Computed values

- OH-terminated SiO2(101) (α-cristobalite, single silanols, 4.9 OH nm⁻²), etch step (*NH)SiF(CH3)2 + HCl(g) → *NH2 + SiClF(CH3)2(g) (HCl breaking the last Si-N back bond), 1.63 nm² surface cell: HSE06-D3(BJ)//r2SCAN+rVV10 (remark: not checked against measurements; a proton is already shared or passed in the adsorbed state) pre-reaction adsorption energy (negative = favorable) -0.63 eV
- H-terminated Ge(110) (one H per surface Ge atom), etch step (*Ge)(*GeH)2Ge• + CHF3(g) → (*Ge)(*GeH)2GeF + CHF2(g) (the dangling bond taking F from CHF3), 1.36 nm² surface cell: RPBE//r2SCAN+rVV10 (remark: not checked against measurements) pre-reaction adsorption energy (negative = favorable) 0.08 eV, ΔE (separated reactants → separated products) 0.63 eV, final-state energy relative to the separated reactants (products still adsorbed) 0.70 eV, desorption energy of the gas-phase product -0.07 eV
- dimerized Si(100)-(2×1) with one terminal Si-H bond per dimer atom, etch step (*Si)2(*SiH)Si• + SF6(g) → (*Si)2(*SiH)SiF + SF5(g) (the dangling bond taking F from SF6), 1.18 nm² surface cell: RPBE//r2SCAN+rVV10 (remark: not checked against measurements) pre-reaction adsorption energy (negative = favorable) 0.18 eV, ΔE (separated reactants → separated products) -1.77 eV, final-state energy relative to the separated reactants (products still adsorbed) -1.70 eV, desorption energy of the gas-phase product -0.07 eV
- β-Si3N4(0001) bearing 6.0 NH2 groups and 6.0 NH groups per nm², reaction N-H* + VO(OiPr)3 → N-VO(OiPr)2* + iPrOH (first ligand exchange), 1.50 nm² surface cell: rev-vdW-DF2//r2SCAN+rVV10 (remark: not checked against measurements) adsorption energy prior to reaction, negative for binding -0.81 eV, ΔE_rxn from the separated reactants to the separated products -0.05 eV, reaction energy excluding product desorption (separated reactants to adsorbed products) -0.43 eV, E_des of the gaseous product 0.38 eV